Computed values

Formula  Symmetry  Theory  Remark  Result  experiment
tetragonal Ga₂Ag₄Sr  I4/mmm, #139  r²SCAN+rVV10  -  flatness of the equilibrium shape 1; elongation of the equilibrium shape 1.17; sphericity of the equilibrium shape 0.97  -
monoclinic SnNiCu₂O₄  P2/m, #10  DFT (r2SCAN)  -  flatness of the equilibrium shape 1.31; share of the equilibrium shape on its main form of face 58 %; mean surface energy of the equilibrium shape 1.049 J/m²  -
orthorhombic BeCdSe₂  Pna2₁, #33  r²SCAN+rVV10  -  flatness of the equilibrium shape 1.02; mean surface energy of the equilibrium shape 0.578 J/m²; formation energy of a 5 nm particle -0.711 eV per atom  -
Nb5Te8  C2/m  r²SCAN+rVV10  -  flatness of the equilibrium shape 3.68; share of the equilibrium shape on its main form of face 65 %; mean surface energy of the equilibrium shape 0.42 J/m²; formation energy of a 5 nm particle -0.398 eV per atom  -
cubic Pb₂Rb₂Te₃  I2₁3, #199  r²SCAN+rVV10  with most of the surface rearranged  flatness of the equilibrium shape 1; elongation of the equilibrium shape 1; sphericity of the equilibrium shape 0.971; formation energy of a 5 nm particle -0.691 eV per atom  -
wurtzite GaP  P63mc  DFT (r2SCAN)  -  flatness of the equilibrium shape 1; share of the equilibrium shape on its main form of face 39.7 %; mean surface energy of the equilibrium shape 0.88 J/m²  GaP (F-43m): surface energy = 2.6 J/m² (single crystal, (100) face, indentation bend fracture)
tetragonal CoTi₅Sb₂  I4/mcm, #140  DFT (r2SCAN)  with most of the surface rearranged  flatness of the equilibrium shape 1; mean surface energy of the equilibrium shape 1.387 J/m²; formation energy of a 5 nm particle -0.281 eV per atom  -
orthorhombic Ag₂GeSe₂S  Cmc2₁, #36  r²SCAN+rVV10  -  flatness of the equilibrium shape 1.415; share of the equilibrium shape on its main form of face 38 %; mean surface energy of the equilibrium shape 0.34 J/m²  -